* c-BN(001) contacted by IrGa: r2SCAN with HSE06 band edges (remark: this method failed its lab check) electron barrier 3.38 eV, hole barrier 2.40 eV
* tetragonal tungsten disilicide (110) on a trigonal SrMg2As2(0001) substrate: r2SCAN+rVV10 with HSE06 band edges (remark: this method failed a lab check: a barrier's change between two metals on one substrate) electron barrier 0.41 eV, hole barrier 1.44 eV
* hexagonal tantalum disilicide (0001) on a triclinic In4Sn3O12(001) substrate: r2SCAN+rVV10 with HSE06 band edges (remark: this method failed a lab check: a barrier's change between two metals on one substrate) electron barrier -0.45 eV, hole barrier 3.23 eV
* Pm-3m ScAl3(110) on I4/mmm Th2N2Te(103): r2SCAN+rVV10 with HSE06 band edges (remark: this method failed a lab check: a barrier's change between two metals on one substrate) electron barrier 0.54 eV, hole barrier 1.50 eV
* C2/m CuAl(001) on P-4m2 AlInP2(100) [zincblende (110)]: r2SCAN+rVV10 with HSE06 band edges (remark: this method failed a lab check: a barrier's change between two metals on one substrate) electron barrier 0.93 eV, hole barrier 1.25 eV
* F-terminated diamond(001) contacted by cobalt distannide: r2SCAN with HSE06 band edges (remark: this method failed its lab check) electron barrier 1.43 eV, hole barrier 3.87 eV
* aluminum phosphide (001) contacted by diiridium phosphide: r2SCAN with HSE06 band edges (remark: this method failed its lab check) electron barrier 0.30 eV, hole barrier 1.96 eV
* monolayer PtS2 on Ru(11-20): r2SCAN+rVV10 with HSE06 band edges (remark: the sheet didn't stay whole; this method failed a lab check: a barrier's change between two contacts, against spectra) electron barrier 1.925 eV, hole barrier 0.725 eV
* silicon(111) contacted by Er5Si3, with segregated Ge: r2SCAN with HSE06 band edges (remark: this method failed its lab check; 4f levels left out) electron barrier 0.32 eV, hole barrier 0.80 eV
* P-62m Pd2Si(0001) on Fm-3m K2Te(111): r2SCAN+rVV10 with HSE06 band edges (remark: this method failed a lab check: a barrier's change between two metals on one substrate) electron barrier 0.95 eV, hole barrier 1.83 eV
* a-Hf0.8Zr0.2O1.45N0.36 deposited on silicon: r2SCAN with hybrid band edges (remark: a learned potential made the glass; this method failed its lab check) electron barrier 0.826 eV, hole barrier 2.692 eV
* palladium(001)–calcium fluoride (110) interface: r2SCAN+rVV10 with HSE06 band edges electron barrier 4.84 eV
* L12 VIr3(110) on a monoclinic copper germanium sulfide (010) substrate: r2SCAN+rVV10 with HSE06 band edges (remark: this method failed a lab check: a barrier's change between two metals on one substrate) electron barrier 0.49 eV, hole barrier 0.74 eV
* hexagonal tantalum disilicide (0001) on a hexagonal tungsten disulfide (0001) substrate: r2SCAN+rVV10 with HSE06 band edges (remark: this method failed a lab check: a barrier's change between two metals on one substrate) electron barrier 0.49 eV, hole barrier 1.01 eV
* silicon(110) contacted by cobalt aluminide: r2SCAN with HSE06 band edges (remark: this method failed its lab check) electron barrier 0.68 eV, hole barrier 0.44 eV
* V3Si on Si(001), with segregated Y: r2SCAN with HSE06 band edges (remark: this method failed its lab check) electron barrier 0.32 eV, hole barrier 0.80 eV